rev-vdW-DF2 run on reaction SiH3CH3* → CH3* + SiH3* on Ru/Si-terminated CsCl-type RuSi(110) precovered with 3.1 PF3 per nm², periodic surface cell of 0.97 square nanometres (remark: this method missed its lab check on clean surfaces' barriers; it may split as it lands; the surface itself rearranges) finished: forward barrier Ea,fwd, referenced to the adsorbed reactant = 1.23 eV
rev-vdW-DF2 run on reaction MoI4* → MoI3* + I* on Si-terminated tetragonal MoSi2(112) precovered with 6.5 CH3 per nm², periodic surface cell of 1.24 square nanometres (remark: this method missed its lab check on clean surfaces' barriers; the surface itself rearranges; the layer has a lower arrangement that the search missed; the barrier may be far too high, as the path may not begin at the reactant's lowest pose; the layer rearranges into a higher form than its reference, and a lower one may exist; close to its periodic image, so may depend on the cell's size; may include a further rebuilding of the surface; getting through the layer probably has a higher barrier) finished: forward barrier Ea,fwd, referenced to the adsorbed reactant = 0.84 eV